Calculated properties

* 3C-silicon carbide, nearest-neighbor B_{C}–B_{C} pair, 3C polytype, charge +1, spin 1/2, about Cs symmetry, nucleus: C with 4 Si at 1.89 to 1.90 Å, 2.97 Å from the atom with the most spin: DD-PBE0 on HSE06 geometries (remark: probably depends on the cell's size) isotropic ¹³C hyperfine coupling a 17.9 MHz, axial ¹³C hyperfine coupling b (A∥ = a + 2b) 11.0 MHz, net spin on the atom (in its Voronoi cell) 0.106 electrons
* carbon (C) (Fd-3m, No. 227), nearest-neighbor V_{C}–V_{C} pair, charge -1, spin 1/2, about Cs symmetry, nucleus: C with 4 C at 1.54 to 1.55 Å, 5.3 Å from the atom with the most spin, mean of 2 alike: DD-PBE0 on HSE06 geometries (remark: may be spin-contaminated) isotropic ¹³C hyperfine coupling a -25.0 MHz, axial ¹³C hyperfine coupling b (A∥ = a + 2b) -3.61 MHz, net spin on the atom (in its Voronoi cell) -0.028 electrons